## BaFe<sub>2</sub>O<sub>4</sub> (P-31m)
PBE results
E<sub>f</sub>: -1.86 eV per atom

## NaTl2LuF6 (C2/m)
r2SCAN results
E<sub>f</sub>: -3.11 eV per atom